Computed values

Q: What does DFT (r2SCAN) give for tetragonal CuPd4Pt4 (space group I4/mmm)?
A: The 400–700 nm absorption cross section per volume of a sphere in water in the small-particle limit is 13 μm²/μm³ and the 700–1350 nm absorption cross section per volume of a sphere in water in the small-particle limit is 2.6 μm²/μm³.

Q: What does DFT (r2SCAN) give for orthorhombic C3ScTa2 (space group Immm)?
A: The 400–700 nm absorption cross section per volume of a sphere in water in the small-particle limit is 12 μm²/μm³ and the 700–1350 nm absorption cross section per volume of a sphere in water in the small-particle limit is 12 μm²/μm³.

Task: estimate the DFT (r2SCAN) result for tetragonal AlMn5V4 (space group P4/mmm).
Answer: 400–700 nm absorption cross section per volume of a sphere in water in the small-particle limit 11 μm²/μm³ and 700–1350 nm absorption cross section per volume of a sphere in water in the small-particle limit 5.6 μm²/μm³

Q: What does DFT (r2SCAN) give for monoclinic Ag6Cu (space group C2/m)?
A: The 400–700 nm absorption cross section per volume of a sphere in water in the small-particle limit is 45 μm²/μm³ and the 700–1350 nm absorption cross section per volume of a sphere in water in the small-particle limit is 0.43 μm²/μm³.

Q: What does DFT (r2SCAN) give for Y2Mg3Ag9 (space group C222)?
A: The 400–700 nm absorption cross section per volume of a sphere in water in the small-particle limit is 27 μm²/μm³ and the 700–1350 nm absorption cross section per volume of a sphere in water in the small-particle limit is 3.1 μm²/μm³.

Task: estimate the r²SCAN+rVV10 result for rhombohedral Ca2NSr (space group R-3m).
Answer: 400–700 nm absorption cross section per volume of a sphere in water in the small-particle limit 39 μm²/μm³ and 700–1350 nm absorption cross section per volume of a sphere in water in the small-particle limit 10 μm²/μm³

Q: What does DFT (r2SCAN) give for hexagonal AsCr2 (space group P-62m)?
A: The 400–700 nm absorption cross section per volume of a sphere in water in the small-particle limit is 13 μm²/μm³ and the 700–1350 nm absorption cross section per volume of a sphere in water in the small-particle limit is 6.2 μm²/μm³.

Task: estimate the DFT (r2SCAN) result for orthorhombic MoNb2W3 (space group Imma).
Answer: 400–700 nm absorption cross section per volume of a sphere in water in the small-particle limit 11 μm²/μm³ and 700–1350 nm absorption cross section per volume of a sphere in water in the small-particle limit 4.1 μm²/μm³

Q: What does DFT (r2SCAN) give for tetragonal MgNb4Ru5 (space group P4/mmm)?
A: The 400–700 nm absorption cross section per volume of a sphere in water in the small-particle limit is 7.3 μm²/μm³ and the 700–1350 nm absorption cross section per volume of a sphere in water in the small-particle limit is 4.3 μm²/μm³.

Q: What does DFT (r2SCAN) give for rhombohedral P2SrZr (space group R3m)?
A: The 400–700 nm absorption cross section per volume of a sphere in water in the small-particle limit is 15 μm²/μm³ and the 700–1350 nm absorption cross section per volume of a sphere in water in the small-particle limit is 4.8 μm²/μm³.

Q: What does DFT (r2SCAN) give for CaSc4Zn5 (space group P4/mmm)?
A: The 400–700 nm absorption cross section per volume of a sphere in water in the small-particle limit is 19 μm²/μm³ and the 700–1350 nm absorption cross section per volume of a sphere in water in the small-particle limit is 8.1 μm²/μm³.

Task: estimate the DFT (r2SCAN) result for orthorhombic Al2HfPd8 (space group Immm).
Answer: 400–700 nm absorption cross section per volume of a sphere in water in the small-particle limit 14 μm²/μm³ and 700–1350 nm absorption cross section per volume of a sphere in water in the small-particle limit 5.4 μm²/μm³